{"compound": "In5AlAs6", "space_group": "P3m1", "system": "-0.75% uniaxial strain along [1-100]", "method": "PBEsol", "mean atomic volume [Å³ per atom]": 27.2}